Calculations on CdO (space group Fm-3m) (-1% biaxial strain in the (001) plane) with DFT-PBEsol yield a density of states within about 0.2 eV of the Fermi level of 0.179 states/eV per atom, a mean Fermi velocity of 2.287 10⁵ m/s, an energy relative to the unstrained cell of 1.735 meV/atom and a mean in-plane stress, positive in tension of -2.220 GPa.

With DFT-r2SCAN, we obtain for IrRu4Ni3 (space group P2/m) a density of states within about 0.2 eV of the Fermi level of 1.203 states/eV per atom, a shear modulus (Hill average) of 154.2 GPa, a Young's modulus (Hill average) of 393.6 GPa, a Poisson's ratio (Hill average) of 0.277, a longitudinal speed of sound in a polycrystal of 6.276 km/s and a transverse speed of sound in a polycrystal of 3.487 km/s.

With DFT-PBEsol, we obtain for NiCo3Zr2 (space group R-3m) a density of states within about 0.2 eV of the Fermi level of 1.242 states/eV per atom.

With BLYP, we obtain for Cd2Ni3Pt3 (space group Pmmm) (spin-unpolarized) a density of states within about 0.2 eV of the Fermi level of 1.229 states/eV per atom.

Calculations on Zn2AgLa (space group Fm-3m) with DFT-HSE06 yield a density of states within about 0.2 eV of the Fermi level of 0.364 states/eV per atom, a mean Fermi velocity of 4.695 10⁵ m/s, a shear modulus (Hill average) of 17.03 GPa, a Young's modulus (Hill average) of 46.83 GPa, an elastic constant C11 of 87.63 GPa and an elastic constant C12 of 49.58 GPa.

With LAK, we obtain for Zn4PbSe2Te3 (space group C2/m) (under 1.5 GPa) a density of states within about 0.2 eV of the Fermi level of 0.108 states/eV per atom.

Calculations on Ti4N3 (space group I4/mmm) (under 2.5 GPa) with DFT-PBEsol yield a density of states within about 0.2 eV of the Fermi level of 0.527 states/eV per atom.

Calculations on TiMnFePt (space group F-43m) (+2.25% biaxial strain in the (001) plane, other dimensions held) with DFT-r2SCAN (remark: doubtful) yield a density of states within about 0.2 eV of the Fermi level of 0.669 states/eV per atom, a mean Fermi velocity of 2.647 10⁵ m/s, a spin polarisation near the Fermi level of -26.82 %, a largest spin moment on one atom of 3.826 μB, an orbital moment of the most magnetic element of 0.029 μB and an energy relative to the unstrained cell of 14.45 meV/atom.

Calculations on Ni3Ta (space group Pmmn) (ε_[100] = +2%, uniaxial) with WC yield a density of states within about 0.2 eV of the Fermi level of 0.622 states/eV per atom.

With DFT-PBEsol, we obtain for IrCoNi2Al4 (space group I4mm) a density of states within about 0.2 eV of the Fermi level of 0.536 states/eV per atom, a shear modulus (Hill average) of 65.70 GPa, a Young's modulus (Hill average) of 177.0 GPa, an elastic constant C11 of 321.8 GPa, an elastic constant C12 of 73.05 GPa and an elastic constant C13 of 183.4 GPa.

Calculations on ZnNiRhHf (space group I-4m2) with OFR2 yield a density of states within about 0.2 eV of the Fermi level of 0.336 states/eV per atom and a mean Fermi velocity of 5.884 10⁵ m/s.

Calculations on Ag7Ge (space group Fm-3m) (+0.5% biaxial strain in the (001) plane) with TPSS yield a density of states within about 0.2 eV of the Fermi level of 0.278 states/eV per atom.

With DFT-PBEsol, we obtain for Ti3TaC2Ge2 (space group Pmm2) (under uniaxial strain of +1.6% in the [001] direction, other dimensions fixed) (remark: doubtful: the average over energy may be far from the value at the Fermi level itself, and can even change the other way) a density of states within about 0.2 eV of the Fermi level of 0.583 states/eV per atom.

Calculations on Cr3Ni (space group Cmmm) with MS-PBEl yield a density of states within about 0.2 eV of the Fermi level of 0.865 states/eV per atom and a mean Fermi velocity of 3.363 10⁵ m/s.

Calculations on AlCuPt (space group Imma) (under 5 GPa) with rev-vdW-DF2 yield a density of states within about 0.2 eV of the Fermi level of 0.373 states/eV per atom.

With DFT-r2SCAN, we obtain for In2AgAu (space group P3m1) (under 2 GPa) a density of states within about 0.2 eV of the Fermi level of 0.324 states/eV per atom.